Simulation summary

With r²SCAN+rVV10, we obtain for In$_{4}$SnTeI$_{4}$ (No. 79) a crystal density of 5.16 g/cm^3, a formation energy ΔE$_{cp}$ relative to the most competing phases of 92 meV/atom and an atomisation energy per atom of 2.63 eV atom⁻¹.
Calculations on K$_{4}$NaBi$_{2}$ (No. 166) with r²SCAN+rVV10 yield a crystal density of 3.53 g/cm^3, a formation energy ΔE$_{cp}$ relative to the most competing phases of 13 meV/atom, an atomisation energy per atom of 1.92 eV atom⁻¹ and a Fermi-level density of states of 0.05 per eV per atom.
Calculations on LiPtSb (No. 186) with r2SCAN yield a crystal density of 9.68 g/cm^3, a formation energy ΔE$_{cp}$ relative to the most competing phases of 27 meV/atom, an atomisation energy per atom of 3.91 eV atom⁻¹ and a Fermi-level density of states of 0.33 per eV per atom.
With r²SCAN+rVV10, we obtain for ordered Ta$_{0.5}$Nb$_{0.5}$O$_{2}$Cl (No. 11) a crystal density of 5.38 g/cm^3, a formation energy ΔE$_{cp}$ relative to the most competing phases of 20 meV/atom and an atomisation energy per atom of 6.24 eV atom⁻¹.
Calculations on Zr$_{2}$MoRu (No. 225) with PBE yield a crystal density of 8.76 g/cm^3, a formation energy ΔE$_{cp}$ relative to the most competing phases of 104 meV/atom, an atomisation energy per atom of 6.64 eV atom⁻¹ and a Fermi-level density of states of 1.02 per eV per atom.
With r2SCAN, we obtain for BiAuO$_{2}$ (No. 12) a crystal density of 10.27 g/cm^3 and an atomisation energy per atom of 3.61 eV atom⁻¹.
Calculations on TaAs (I41md) with r2SCAN yield a crystal density of 12.25 g/cm^3, a formation energy ΔE$_{cp}$ relative to the most competing phases of -54 meV/atom, an atomisation energy per atom of 6.05 eV atom⁻¹ and a Fermi-level density of states of 0.05 per eV per atom.
With r2SCAN, we obtain for LiYS2 (I41/amd) a crystal density of 3.22 g/cm^3, a formation energy ΔE$_{cp}$ relative to the most competing phases of 6 meV/atom and an atomisation energy per atom of 5.02 eV atom⁻¹.